First-principles data

Formula; Symmetry; Theory; Remark; ΔHf [eV per atom]; experiment
La2Li3AlPb4 intermetallic; P-4m2, no. 115; PBEsol; -; -0.46; -
VMoCo8 intermetallic; P4/m, no. 83; r2SCAN+rVV10; doubtful; 0.04; -
Ti3TeSe; Cmcm, no. 63; r2SCAN+D3(BJ); -; -0.84; -
Ga6AsSb5; Pmm2, no. 25; r2SCAN; -; -0.25; -
zirconium palladium nickel arsenide (Zr3PdNi3As4); Pm, no. 6; HSE06; doubtful: it includes the strain energy of another functional's geometry; -0.98; -
In2SnN; P63/mmc; HSE06; doubtful: it includes the strain energy of another functional's geometry; 0.36; -
Pd2InBi3 intermetallic; Amm2, no. 38; r2SCAN; -; -0.15; -
Hg2Cd6S7Se; P3m1, no. 156; SevenNet-0 (machine-learned potential); -; -0.51; -
Sc6Ru3Au2 intermetallic; Immm, no. 71; r2SCAN; -; -0.64; -
TiRuPtZn; F-43m; HSE06; doubtful: it includes the strain energy of another functional's geometry; -0.86; -
tin cadmium telluride (Sn4CdTe5); I4, no. 79; HSE06; doubtful: it includes the strain energy of another functional's geometry; -0.28; -
Hg2Ga2S3Te; Pm; LDA; -; -0.32; -
barium lanthanum titanium nitride (BaLaTi2N5); P4/mmm, no. 123; LDA; doubtful: it includes the strain energy of another functional's geometry; -1.38; -
Ti4C3Sn; R-3m, no. 166; PET-OMAD-S (machine-learned potential); -; -0.89; -
Ag2CuIn2 intermetallic; I4mm, no. 107; AM05; -; 0.05; -
Ta3Nb2C5; Immm; PBEsol; -; -0.67; -
ZnSnAs2; Ama2; mBEEF; doubtful: it includes the strain energy of another functional's geometry; -0.21; ZnSnAs2 (I-42d): formation enthalpy -58.6 kJ/mol, or -0.152 eV/atom
Na2Sc2As2O; I4/mmm; r2SCAN+rVV10; -; -1.73; -
MgNbCo4Ga2; P4/mmm; LAK; doubtful: it includes the strain energy of another functional's geometry; -0.07; -
silver gallium telluride (Ag3GaTe4); I-42m, no. 121; r2SCAN+D3(BJ)-ATM; -; -0.12; -
InYAl intermetallic; P-62m, no. 189; PET-MAD-S 1.6 (machine-learned potential); -; -0.49; -
cobalt nickel arsenide (CoNiAs); F-43m, no. 216; r2SCAN; doubtful; -0.14; -
strontium gadolinium fluoride (SrGdF5); P4/mmm, no. 123; PBEsol; -; -4.00; -
tantalum iridium phosphide (Ta4Ir5P5); I-4, no. 82; PBEsol; -; -0.48; -